Simulation summary

ωB97M-V//ωB97X-D3(BJ) predicts that the gas-phase dissociation Si(NH2)(NMe2)⁺ → Si(NMe2) + NH2⁺ (remark: not checked against measurements) has a dissociation energy at 0 K of 7.42 eV.

ωB97M-V//ωB97X-D3(BJ) gives the gas-phase dissociation CuCp2⁻ (rearranged) → CuCp + Cp⁻ (remark: not checked against measurements; the double hybrid and the other functionals disagree) a dissociation energy at 0 K of 2.27 eV.

ωB97M-V//ωB97X-D3(BJ) predicts that gas-phase fragmentation of the FeBr⁻ anion to Fe⁻ and atomic Br (remark: not checked against measurements; unsure, as CCSD(T) disagrees; includes a large, rough spin-orbit shift) has a dissociation energy at 0 K of 4.37 eV.

ωB97M-V//ωB97X-D3(BJ) gives the gas-phase dissociation Mo(NtBu)2Br2⁻ → Mo(NtBu)2Br⁻ + Br (remark: not checked against measurements; far from the other functionals) a dissociation energy at 0 K of 3.61 eV.

ωB97M-V//ωB97X-D3(BJ) gives the gas-phase dissociation CoO2⁺ (rearranged) → CoO⁺ + O (remark: not checked against measurements; unsure, as CCSD(T) disagrees; spin-contaminated; lacks the spin-orbit correction) a dissociation energy at 0 K of 3.11 eV.

ωB97M-V//ωB97X-D3(BJ) gives the gas-phase dissociation CF3CH=CF2⁺ → CF2=CH⁺ + CF3 (parent molecule: 1,1,3,3,3-pentafluoropropene) (remark: not checked against measurements; a ground state's spin is unsure) a dissociation energy at 0 K of 4.37 eV.

ωB97M-V//ωB97X-D3(BJ) predicts that the gas-phase dissociation PPhCl2⁻ → PPhCl + Cl⁻ (remark: not checked against measurements) has a dissociation energy at 0 K of 0.79 eV.

ωB97M-V//ωB97X-D3(BJ) predicts that the gas-phase dissociation ZrF4(PMe3)⁻ → ZrF4⁻ + PMe3 (remark: not checked against measurements; the ion is at best metastable; a dipole-bound anion wouldn't show in this basis) has a dissociation energy at 0 K of 0.27 eV.

ωB97M-V//ωB97X-D3(BJ) predicts that the gas-phase dissociation MoO2Cl2(NHMe2)⁻ → MoOCl2(NHMe2)⁻ + O (remark: not checked against measurements; far from the other functionals) has a dissociation energy at 0 K of 6.42 eV.

ωB97M-V//ωB97X-D3(BJ) gives the gas-phase dissociation SiClBrI⁺ → SiBrI + Cl⁺ (remark: not checked against measurements) a dissociation energy at 0 K of 8.33 eV.

ωB97M-V//ωB97X-D3(BJ) predicts that the gas-phase dissociation α-terpinene⁺ → C9H13 (SMILES C[CH]C1=CC=C(C)CC1) + CH3⁺ (parent molecule: 1-isopropyl-4-methyl-1,3-cyclohexadiene) (remark: not checked against measurements) has a dissociation energy at 0 K of 5.34 eV.

ωB97M-V//ωB97X-D3(BJ) predicts that the gas-phase dissociation SnMe3(iPr)⁺ → SnMe3 + iPr⁺ (remark: not checked against measurements) has a dissociation energy at 0 K of 2.10 eV.